DFT results

We ran PBE+U on Cu2MnO4 (Imma) and found that its computed k-mesh bandgap (can be wider than the actual bandgap, values under 0.1 eV given as 0) is 0.00 eV.
When trigonal ordered Mg₀.₅Hg₀.₅Se (P3m1, #156) (uniaxial [11̄00] strain of -1.5%) is calculated with vdW-DF-cx, the average volume per atom is 28.6 Å³ per atom.
We ran DFT-PBEsol on zinc-blende beryllium sulphide (F4̄3m, #216) and found that its GH is 66.08 GPa, its aggregate Young's modulus Y (VRH) is 161.5 GPa, its C11 is 159.8 GPa, its C12 is 65.49 GPa and its C44 is 82.81 GPa.
When trigonal hafnium ruthenium nitride HfRu₂N₃ (P3̄m1, #164) is calculated with AM05, the average volume per atom is 9.9 Å³ per atom.
We ran optB88-vdW on monoclinic zirconium platinum sulfide ZrPtS₄ (P2/m, #10) and found that its average electron effective mass is 0.43 m₀.
In experiments on Si (Fd-3m), the shear modulus is 66.7 GPa (298 K, Voigt-Reuss-Hill average) and the Young's modulus is 160 GPa (298 K). We ran DFT-PBE on 4H-Si (P63/mmc) and found that its GH is 64.70 GPa, its aggregate Young's modulus Y (VRH) is 155.9 GPa, its C11 is 182.6 GPa, its C12 is 47.73 GPa and its C13 is 33.01 GPa.
We ran PBE+D4 on rhombohedral BInP₂ (R3m, #160) (remark: doubtful) and found that its average DOS within approximately ±0.2 eV of the Fermi level is 0.055 states/eV per atom.
We ran GW (G₀W₀@PBE) on MoSSe (P63mc) (remark: doubtful) and found that its computed min. direct gap is 2.006 eV.